According to DFT-r2SCAN, tetragonal intermetallic Zr2MnIr (P4/mmm) has an orbital-resolved DOS at EF for Zr 4d (eV⁻¹ per Zr atom) of 0.71, an orbital-resolved DOS at EF for Mn 3d (eV⁻¹ per Mn atom) of 0.96 and an orbital-resolved DOS at EF for Ir 5d (eV⁻¹ per Ir atom) of 0.35.

According to DFT-r2SCAN, trigonal Sc3SnCN (P-3m1) has an orbital-resolved DOS at EF for Sc 3d (eV⁻¹ per Sc atom) of 0.33, an orbital-resolved DOS at EF for Sn 5s (eV⁻¹ per Sn atom) of 0.034, an orbital-resolved DOS at EF for Sn 5p (eV⁻¹ per Sn atom) of 0.21, an orbital-resolved DOS at EF for C 2p (eV⁻¹ per C atom) of 0.69 and an orbital-resolved DOS at EF for N 2p (eV⁻¹ per N atom) of 0.014.

At the DFT-r2SCAN level, monoclinic scandium platinum aluminum silicide Sc2Pt2Al3Si (Cm) shows an orbital-resolved DOS at EF for Sc 3d (eV⁻¹ per Sc atom) of 0.46, an orbital-resolved DOS at EF for Pt 5d (eV⁻¹ per Pt atom) of 0.099, an orbital-resolved DOS at EF for Al 3p (eV⁻¹ per Al atom) of 0.16 and an orbital-resolved DOS at EF for Si 3p (eV⁻¹ per Si atom) of 0.12.

At the DFT-r2SCAN level, tetragonal intermetallic MgZr2Au (P4mm) shows an orbital-resolved DOS at EF for Zr 4d (eV⁻¹ per Zr atom) of 0.51 and an orbital-resolved DOS at EF for Au 5d (eV⁻¹ per Au atom) of 0.049.

According to DFT-r2SCAN, BaPd2Zn (Pmmn) has an orbital-resolved DOS at EF for Ba 5d (eV⁻¹ per Ba atom) of 0.48, an orbital-resolved DOS at EF for Pd 4d (eV⁻¹ per Pd atom) of 0.14 and an orbital-resolved DOS at EF for Zn 3d (eV⁻¹ per Zn atom) of 0.011.

According to DFT-r2SCAN, rhombohedral intermetallic Mg4PdAu3 (R-3m) has an orbital-resolved DOS at EF for Pd 4d (eV⁻¹ per Pd atom) of 0.12 and an orbital-resolved DOS at EF for Au 5d (eV⁻¹ per Au atom) of 0.040.

According to DFT-r2SCAN, Ca4Ag3Ga (P4/mmm) has an orbital-resolved DOS at EF for Ca 3d (eV⁻¹ per Ca atom) of 0.62, an orbital-resolved DOS at EF for Ag 4d (eV⁻¹ per Ag atom) of 0.031, an orbital-resolved DOS at EF for Ga 4s (eV⁻¹ per Ga atom) of 0.037 and an orbital-resolved DOS at EF for Ga 4p (eV⁻¹ per Ga atom) of 0.72.

At the r2SCAN+rVV10 level, tetragonal gadolinium zirconium antimonide GdZrSb (I4/mmm) shows an orbital-resolved DOS at EF for Gd 5d (eV⁻¹ per Gd atom) of 0.64, an orbital-resolved DOS at EF for Gd 4f (eV⁻¹ per Gd atom) of 0.023, an orbital-resolved DOS at EF for Zr 4d (eV⁻¹ per Zr atom) of 0.95, an orbital-resolved DOS at EF for Sb 5s (eV⁻¹ per Sb atom) of 0.009 and an orbital-resolved DOS at EF for Sb 5p (eV⁻¹ per Sb atom) of 0.059.

At the DFT-r2SCAN level, tetragonal intermetallic TiNbMn2 (P4/mmm) shows an orbital-resolved DOS at EF for Ti 3d (eV⁻¹ per Ti atom) of 0.29, an orbital-resolved DOS at EF for Nb 4d (eV⁻¹ per Nb atom) of 0.20 and an orbital-resolved DOS at EF for Mn 3d (eV⁻¹ per Mn atom) of 0.55.

At the DFT-r2SCAN level, BaPdAu11 (C2/m) shows an orbital-resolved DOS at EF for Ba 5d (eV⁻¹ per Ba atom) of 0.30, an orbital-resolved DOS at EF for Pd 4d (eV⁻¹ per Pd atom) of 0.33 and an orbital-resolved DOS at EF for Au 5d (eV⁻¹ per Au atom) of 0.080.

At the r2SCAN+rVV10 level, NbWTe4 (Cm) shows an orbital-resolved DOS at EF for Nb 4d (eV⁻¹ per Nb atom) of 0.62, an orbital-resolved DOS at EF for W 5d (eV⁻¹ per W atom) of 0.57, an orbital-resolved DOS at EF for Te 5s (eV⁻¹ per Te atom) of 0.012 and an orbital-resolved DOS at EF for Te 5p (eV⁻¹ per Te atom) of 0.25.

At the r2SCAN+U level, monoclinic rubidium molybdenum oxide Rb3Mo10O30 (C2/m) shows an orbital-resolved DOS at EF for Mo 4d (eV⁻¹ per Mo atom) of 0.036 and an orbital-resolved DOS at EF for O 2p (eV⁻¹ per O atom) of 0.007.